DFT results

r2SCAN+SOC predicts that Mn₃AgAs (P4̄m2) has a density of states N(E) averaged over approximately EF ± 0.4 eV of 0.601 states/eV per atom, a largest local magnetic moment (spin contribution) of 3.895 Bohr magnetons and a highest atom-resolved orbital moment mL in absolute value of 0.007 Bohr magnetons.

DFT-HSE06 predicts that SrRhGa (P4/nmm) ((001) biaxial strain, ε = -1.5%) has a volume of 24.0 Å³/atom.